Computed values

| Compound | Space group | Case | Functional | Shortest Ce-O distance (among the unstrained crystal's neighbours, at the highest stress) [Å] | Longest Ce-O distance (among the unstrained crystal's neighbours, at the highest stress) [Å] | Shortest O-O distance (among the unstrained crystal's neighbours, at the highest stress) [Å] | Longest O-O distance (among the unstrained crystal's neighbours, at the highest stress) [Å] |
|---|---|---|---|---|---|---|---|
| CeO2 (cerium oxide) | Fm-3m, no. 225 | fluorite-type structure, in tension along [111], other stresses relaxed | r²SCAN | 2.31 | 2.74 | 2.76 | 2.84 |